Simulation summary

hcp Ti, Ga-vacancy complex (Ga<sub>Ti</sub>–Vac<sub>Ti</sub>), in the lowest form on its migration path; RPBE; local moment on the solute 0.0 μB; change in the total moment from the defect 0.0 μB
bcc Fe in Im-3m, substitutional Co impurity; GGA-PBEsol; local moment on the solute 1.7 μB; change in the total moment from the defect 0.8 μB
hcp Co in P6<sub>3</sub>/mmc, Zn-vacancy complex (Zn<sub>Co</sub>–Vac<sub>Co</sub>), in the lowest form on its migration path; GGA-PBEsol; local moment on the solute -0.1 μB; change in the total moment from the defect -3.6 μB
Ag, substitutional Mo impurity; RPBE; local moment on the solute 2.8 μB; change in the total moment from the defect 3.4 μB